[rev-vdW-DF2] reaction 1/7 Mo5Si3(s) + SiH4(g) → 5/7 MoSi2(s) + 2 H2(g) (remark: not checked against measurements): ΔE_elec of reaction = -0.77 eV, ΔG_rxn (200 °C, each gas at 1 bar) = -1.26 eV, ΔG_rxn (300 °C, each gas at 1 bar) = -1.35 eV, ΔG_rxn (400 °C, each gas at 1 bar) = -1.44 eV
[optB88-vdW//rev-vdW-DF2] the reaction WH2Cp2(g) + 20 O3(g) → W(s) + 10 CO2(g) + 6 H2(g) + 20 O2(g) (remark: this method missed its lab check, putting depositions too far uphill): ΔE_elec of reaction = -68.40 eV, ΔG_rxn (200 °C, each gas at 1 bar) = -78.70 eV, ΔG_rxn (300 °C, each gas at 1 bar) = -80.74 eV, ΔG_rxn (400 °C, each gas at 1 bar) = -82.75 eV
[RPBE//rev-vdW-DF2] reaction Pt(CH3)3Cp(g) → Pt(s) + 4 C2H2(g) + 3 H2(g) (remark: this method missed its lab check, putting depositions too far uphill): ΔE_elec of reaction = 8.06 eV, ΔG_rxn (200 °C, each gas at 1 bar) = 3.17 eV, ΔG_rxn (300 °C, each gas at 1 bar) = 2.34 eV, ΔG_rxn (400 °C, each gas at 1 bar) = 1.50 eV
[RPBE//rev-vdW-DF2] the reaction TiI4(g) + N2H4(g) → TiN(s) + 1/2 N2(g) + 4 HI(g) (remark: this method missed its lab check, putting depositions too far uphill): ΔE_elec of reaction = 0.93 eV, ΔG_rxn (200 °C, each gas at 1 bar) = -1.12 eV, ΔG_rxn (300 °C, each gas at 1 bar) = -1.42 eV, ΔG_rxn (400 °C, each gas at 1 bar) = -1.73 eV
[optB88-vdW//rev-vdW-DF2] reaction Ru(CH2CHCH2)2(cod)(g) + 3 HCHO(g) → Ru(s) + 7 C2H2(g) + 3 CO(g) + 7 H2(g), cod: 1,5-cyclooctadiene (remark: this method missed its lab check, putting depositions too far uphill): ΔE_elec of reaction = 17.62 eV, ΔG_rxn (200 °C, each gas at 1 bar) = 6.18 eV, ΔG_rxn (300 °C, each gas at 1 bar) = 4.22 eV, ΔG_rxn (400 °C, each gas at 1 bar) = 2.23 eV
[optB88-vdW//rev-vdW-DF2] reaction CoCp(CO)2(g) + 12 N2O(g) → Co(s) + 7 CO2(g) + 5/2 H2(g) + 12 N2(g) (remark: this method missed its lab check, putting depositions too far uphill): ΔE_elec of reaction = -29.43 eV, ΔG_rxn (200 °C, each gas at 1 bar) = -35.93 eV, ΔG_rxn (300 °C, each gas at 1 bar) = -37.09 eV, ΔG_rxn (400 °C, each gas at 1 bar) = -38.28 eV
[r²SCAN+rVV10//rev-vdW-DF2] reaction Ti(CH3)Cl3(g) + 7/2 SiH3CH3(g) → TiSi2(s) + 3/2 SiCl2(g) + 3 H2(g) + 9/2 CH4(g) (remark: this method missed its lab check, putting depositions too far uphill): ΔE_elec of reaction = 0.34 eV, ΔG_rxn (200 °C, each gas at 1 bar) = -1.82 eV, ΔG_rxn (300 °C, each gas at 1 bar) = -2.28 eV, ΔG_rxn (400 °C, each gas at 1 bar) = -2.74 eV
[rev-vdW-DF2] reaction TaH3Cp2(g) + 6 SiH2I2(g) → TaSi2(s) + cyclo[CH(SiH3)CHCHCHCH](g) + 3 SiI4(g) + 5/3 CH3CCH(g) + 31/6 H2(g) (remark: this method missed its lab check, putting depositions too far uphill): ΔE_elec of reaction = 1.40 eV, ΔG_rxn (200 °C, each gas at 1 bar) = -0.78 eV, ΔG_rxn (300 °C, each gas at 1 bar) = -1.21 eV, ΔG_rxn (400 °C, each gas at 1 bar) = -1.64 eV
[rev-vdW-DF2] the reaction Rh(cod)Cp(g) + 5/4 CH3OH(g) → Rh(s) + 13/8 cod(g) + 5/4 HCHO(g), cod: 1,5-cyclooctadiene (remark: this method missed its lab check, putting depositions too far uphill): ΔE_elec of reaction = 0.83 eV, ΔG_rxn (200 °C, each gas at 1 bar) = 0.23 eV, ΔG_rxn (300 °C, each gas at 1 bar) = 0.12 eV, ΔG_rxn (400 °C, each gas at 1 bar) = 0.01 eV
[RPBE//rev-vdW-DF2] reaction Cu(acac)2(g) + 2/3 CH3CH(CH3)OH(g) → Cu(s) + 2 CH3C(CH3)O(g) + 2 CH2CO(g) + C2H2(g) + 2/3 H2O(g), acac: acetylacetonate (remark: this method missed its lab check, putting depositions too far uphill): ΔE_elec of reaction = 3.66 eV, ΔG_rxn (200 °C, each gas at 1 bar) = -0.08 eV, ΔG_rxn (300 °C, each gas at 1 bar) = -0.77 eV, ΔG_rxn (400 °C, each gas at 1 bar) = -1.45 eV
[RPBE//rev-vdW-DF2] the reaction Ti(N(CH3)2)4(g) + SiH3N(CH3)2(g) → TiSi(s) + HN(CH3)2(g) + 4 CH3NCH2(g) + 3 H2(g) (remark: this method missed its lab check, putting depositions too far uphill): ΔE_elec of reaction = 4.12 eV, ΔG_rxn (200 °C, each gas at 1 bar) = -0.39 eV, ΔG_rxn (300 °C, each gas at 1 bar) = -1.19 eV, ΔG_rxn (400 °C, each gas at 1 bar) = -2.00 eV
[optB88-vdW//rev-vdW-DF2] the reaction Cu(hfac)2(g) + 2 Al(CH3CH(CH2)CH3)3(g) → CuAl2(s) + 4/7 Hhfac(g) + 6/7 CF2CCHCCF(g) + 6 CH3C(CH2)CH3(g) + 20/7 CO(g) + 6 HF(g), Hhfac: hexafluoroacetylacetone (enol), hfac: hexafluoroacetylacetonate (remark: this method missed its lab check, putting depositions too far uphill): ΔE_elec of reaction = 7.68 eV, ΔG_rxn (200 °C, each gas at 1 bar) = -3.45 eV, ΔG_rxn (300 °C, each gas at 1 bar) = -5.58 eV, ΔG_rxn (400 °C, each gas at 1 bar) = -7.70 eV
[RPBE//rev-vdW-DF2] reaction Ni(Me-amd)2(g) + Si2H6(g) → NiSi2(s) + 2 CH3NC(CH3)NCH2(g) + 4 H2(g), Me-amd: N,N'-dimethylacetamidinate (remark: this method missed its lab check, putting depositions too far uphill): ΔE_elec of reaction = 0.40 eV, ΔG_rxn (200 °C, each gas at 1 bar) = -2.31 eV, ΔG_rxn (300 °C, each gas at 1 bar) = -2.79 eV, ΔG_rxn (400 °C, each gas at 1 bar) = -3.27 eV
[rev-vdW-DF2] reaction ScCp3(g) + 5/2 SiH2Cl2(g) → ScSi(s) + 3 CpH(g) + 3/2 SiHCl3(g) + 1/2 HCl(g) (remark: this method missed its lab check, putting depositions too far uphill): ΔE_elec of reaction = 1.72 eV, ΔG_rxn (200 °C, each gas at 1 bar) = 0.71 eV, ΔG_rxn (300 °C, each gas at 1 bar) = 0.48 eV, ΔG_rxn (400 °C, each gas at 1 bar) = 0.27 eV
[optB88-vdW//rev-vdW-DF2] reaction 2 Co(iPr-amd)2(g) + SiH2I2(g) → Co2Si(s) + 2 HiPr-amd(g) + 2 CH3CH(CH3)NCCH2(g) + 2 CH3CN(g) + C2H4(g) + 2 H2(g) + 2 HI(g), HiPr-amd: N,N'-diisopropylacetamidine, iPr-amd: N,N'-diisopropylacetamidinate (remark: this method missed its lab check, putting depositions too far uphill): ΔE_elec of reaction = 4.62 eV, ΔG_rxn (200 °C, each gas at 1 bar) = -2.49 eV, ΔG_rxn (300 °C, each gas at 1 bar) = -3.78 eV, ΔG_rxn (400 °C, each gas at 1 bar) = -5.06 eV
[rev-vdW-DF2] the reaction CoCp2(g) + 3 Al(C2H5)3(g) → CoAl(s) + 2 AlCp(g) + 6 C2H4(g) + 3 C2H6(g) + 3/2 H2(g) (remark: this method missed its lab check, putting depositions too far uphill): ΔE_elec of reaction = 2.91 eV, ΔG_rxn (200 °C, each gas at 1 bar) = -2.78 eV, ΔG_rxn (300 °C, each gas at 1 bar) = -3.84 eV, ΔG_rxn (400 °C, each gas at 1 bar) = -4.87 eV